The As–N complex, with As substituting for Si and N sitting off-center in the Ni vacancy, in nickel monosilicide (space group #62) (MnP-type, supercell with 96 lattice sites) was studied in PBEsol on rescaled r2SCAN geometries (remark: not checked against measurements; may include binding to the vacancy beside N; the interaction reaches far, so further shells and periodic images may matter), where its E_bind for the most energetically favourable geometry found (positive if bound) equals 0.255 eV.
Within LAK on r2SCAN geometries, an O atom (bonded to 1 In and 2 Ga; 2.76 Å from the defect) at an O vacancy (charge +2; the missing O was bonded to 1 In and 2 Ga; nearest metals Ga at 2.1 Å, Ga at 2.2 Å, In at 2.3 Å, Ga at 3.2 Å and In at 3.5 Å) in amorphous In-Ga-O with In:Ga = 2:1 (remark: such values missed their lab check; a learned potential made the glass) is found to have a ¹⁷O C_Q of 5.89 MHz.
Within r2SCAN, Cu migration by the interstitial mechanism in NbSi2 (space group P6222) (remark: not checked against measurements) is found to have a migration barrier E_m (∥ [100]) of 1.55 eV, an activation energy for migration in three dimensions of 1.81 eV and a solution energy at the highest saddle point, relative to bulk Cu of 3.64 eV.
Within LAK on r2SCAN geometries, heavily Mg-doped Si₃Ge (P-4m2) with 6.25% substitution on the Ge sublattice (7.5×10²⁰ cm⁻³) (ordered alloy, neutral dopants in a periodic supercell, undoped r2SCAN lattice parameters, without SOC) (remark: not checked against measurements; its carriers are neither clearly free nor bound; the valence band edge is ill-defined) is found to have a computed mean height above the valence band edge of the minority-spin impurity band in the forbidden gap of 0.20 eV, a computed lowest energy of the in-gap impurity band in the minority-spin channel with respect to the valence band edge of 0.00 eV, a computed highest energy of the dopant-induced gap band in the minority spin channel with respect to the VBM of 0.45 eV, a percentage occupancy of the spin-down (minority) impurity band in the gap of 18 %, a fraction of the minority-spin in-gap impurity band localized on Mg of 5 % and a projection of the spin-down (minority) in-gap impurity band onto the atoms adjacent to Mg of 34 %.
Within HSE06, Al on Mg's site next to Ti on Mg's site in MgO (space group Fm-3m) (charge 0, spin 3/2, about C2v symmetry, nucleus: Mg with 6 O at 2.09 to 2.33 Å, 2.95 Å from the atom with the most spin, mean of 2 alike) is found to have a ²⁵Mg nuclear quadrupole coupling constant of 6.07 MHz, an asymmetry parameter η of 0.18, a spin density integrated over the atom's Voronoi cell of 0.036 electrons, a s contribution to the site's PAW-sphere spin magnetisation of 0.002 electrons, a p-orbital spin population in the atom's PAW sphere of 0.002 electrons and a d contribution to the site's PAW-sphere spin magnetisation of 0.002 electrons.
Within HSE06, a pair made of an In dopant on a Ga site and a Ga monovacancy in wurtzite gallium(III) nitride (space group #186) (charge 0, spin 3/2, about Cs symmetry, nucleus: Ga with 4 N at 1.93 to 1.94 Å, 1.94 Å from the atom with the most spin) (remark: the isotropic part lacks core polarization) is found to have a smallest-magnitude principal value of the ⁶⁹Ga hyperfine tensor of -30.0 MHz, a ⁶⁹Ga A-tensor eigenvalue of intermediate magnitude of -32.9 MHz and a ⁶⁹Ga principal hyperfine coupling constant (largest in magnitude) of -33.7 MHz.
Within r2SCAN, the 12 Zn atoms in amorphous In-Zn-O with In:Zn = 5:1 (quenched, defect-free, sample ID 6) (remark: such values missed their lab check; a learned potential made the glass) is found to have an average magnitude of the ⁶⁷Zn quadrupole coupling constant C_Q over all Zn atoms of 21.3 MHz and a mean absolute ⁶⁷Zn C_Q of the 10 ZnO4 sites of 22.1 MHz.
the surface reaction in which Rh(cod)(Cp)* and O* give Rh(cyclo[CCH₂CH₂CHCHCH₂CH₂CH])(Cp)* and OH* on a Rh(100) slab (cod: 1,5-cyclooctadiene) was studied in RPBE//rev-vdW-DF2, where its E_act vs. separately adsorbed reactants equals 1.68 eV.
Within r2SCAN+rVV10, the band of the antisymmetric Si-C stretch of CH3 bonded to Si (mixed with the rock of CH3 bonded to Si; the lower in wavenumber of 2 such; one mode per cell) at the reacting site after the step N-H* + SiMe2(NMe2)2 → N-SiMe2(NMe2)* + HNMe2 on (0001) surface of β-Si₃N₄ bearing 6.0 NH₂ and 6.0 NH per square nanometer (slab model with a cell area of 1.5 nm²) (remark: such values missed their lab check in r2SCAN+rVV10; the product may have lower forms) is found to have a ν̃_harm of 676 1/cm and a harmonic frequency of the deuterated isotopologue (D replacing H) of 543 1/cm.
gaseous NbH2F3 was studied in ωB97X-D3(BJ), where its dipole moment μ equals 0.02 D.
The ligand transfer F* + BCl3 → Cl* + BFCl2, which hands Cl to a top In atom (originally bonded to 6 F; already with 2 Cl in place of as many F) on InF₃ surface with (011̄2) orientation (in-plane supercell area: 1.17 nm2) was studied in r2SCAN+rVV10 (remark: not checked against measurements; a state may be metastable), where its net reaction energy including product desorption, relative to the separated reactants, for the lowest-energy surface form found equals -0.51 eV.
An N atom (bonded to 3 Si at 1.76 to 1.82 Å; 3.6 Å from the defect's centre; 0.3 Å into the amorphous Si3N4 from the interface) at an N vacancy with added H (charge 0; 0.3 Å into the amorphous Si3N4 from the interface) in a stack of Si3N4 on Si(001) was studied in PBEsol ΔSCF on HSE06 geometries (remark: atoms' shifts narrowly missed their lab check; one small model of the interface; atoms move off their sites), where its N 1s core-level shift with respect to the mean binding energy in the interior of a-Si₃N₄ without the defect equals 0.05 eV, its N 1s ΔBE (initial-state part, ref. mean BE inside a-Si₃N₄ without the defect) equals 0.74 eV and its final-state shift ΔE_FS(N 1s) vs. the mean line inside a-Si₃N₄ without the defect equals -0.69 eV.
Within ωB97M-V/SMD//B3LYP-D4, the aqueous cleavage of the In-O bond of In(OH)2(H2O)-OSn(OH)3 (a cluster model of an oxide of In, Ga, Zn or Sn, such as IGZO or ITO) by H2O2 (keeping its O-O bond) (3 additional explicit H₂O, etchant at 1 mol L⁻¹, path starting with binding of the new group at the metal center) (remark: this method missed its lab check; includes the metal's uptake of water; the metal may hold too few waters; forms with a further bridge, which can be much lower, were left out) is found to have a G(reactant complex) − G(separated reactants) at 25 °C of -92.9 kJ mol⁻¹, a Gibbs free energy change at 25 °C from the separated reactants to transition state 1 (In-O bond-forming step) of -68.2 kJ mol⁻¹, a relative Gibbs energy ΔG of the intermediate (bond uncleaved, incoming non-water group bound to the metal, 25 °C, separated reactants as zero) of -90.6 kJ mol⁻¹, a ΔG_TS2 relative to the free reactants (In-O breaking, T = 25 °C) of -40.7 kJ mol⁻¹ and a ΔG_PC relative to isolated reactants (T = 25 °C) of -58.3 kJ mol⁻¹.
Within RPBE at r2SCAN's lattice, a pair made of a C antisite on the Si site and a Ga dopant on a Si site in 4H-silicon carbide (space group #186) (4H polytype, charge 0, Cs symmetry, local vibrational mode: the 3rd highest of 3, mostly of atoms other than the defect's C, in a phonon gap) (remark: its lab check passed, but had no case like this) is found to have a ν_harm of 684 1/cm.
An O atom (neighbours Ga at 1.78 Å (which has 4 O), In at 1.98 Å (4 O); 3.89 Å from the defect) at an O vacancy (charge +2; the missing O was bonded to 3 In and 1 Zn; nearest metals In at 2.2 Å, In at 2.4 Å, In at 2.8 Å, In at 3.3 Å and Zn at 3.5 Å) in low-density non-crystalline InGaZnO₄ (mass density 5.53 g/cm³) (1 eV broadening, energies calibrated against the measured ZnO peak) was studied in r2SCAN with a full core hole (remark: not checked against measurements; a learned potential made the glass; includes a lasting rearrangement of the glass), where its O K-edge XAS peak cross-section (1st of 3 peaks) equals 0.89 Mb, its oxygen K-edge photoabsorption cross section at peak 2 of 3 equals 0.77 Mb and its maximum cross-section of the 3rd of 3 peaks in the O K-edge absorption spectrum equals 0.46 Mb.
A Mn dopant on a Hf site in monoclinic hafnia (space group #14) (q = -2, 5 unpaired spins) was studied in PBEsol, where its shortest Mn–O interatomic distance equals 2.05 Å, its Mn–O stretching force constant for the nearest O atom equals 3.7 eV/Å², its distance between Mn and its 2nd closest neighboring O atom equals 2.07 Å, its bond-stretching force constant between manganese and its 2nd closest oxygen atom equals 2.9 eV/Å², its Mn–O distance (3rd nearest O atom) equals 2.18 Å and its k_stretch(Mn–O) for the 3rd nearest O equals 0.9 eV/Å².